* V_Ga near the SiO2/Al0.25Ga0.75N interface on the polar faces of Al0.25Ga0.75N, 1.2 Å into the Al0.25Ga0.75N from interface 2, the N face, (000-1), of Al0.25Ga0.75N against SiO2, at a site bonded to 4 N: TASK (remark: one site in one model; the defect moves or rebonds away from this site; includes a wider rearrangement of the stack; not converged with the cell's size; the same calculation in HSE06 missed its lab check) U_eff (q = +3) 0.82 eV, U_eff (q = +2) 0.91 eV, U_eff (q = 0) -0.05 eV, U_eff (q = -1) 0.11 eV
* hydrogen interstitial near the heterointerface of an amorphous Al2O3 film on amorphous Si3N4, 4.0 Å into the amorphous Si3N4 from interface 2, bonded to 1 N at charge +1, bonded to 1 N at charge -1: HISS (remark: one site in one model; the H stays a proton, with its electrons on the stack's own atoms; the same calculation in HSE06 missed its lab check) U_eff (q = 0) -4.93 eV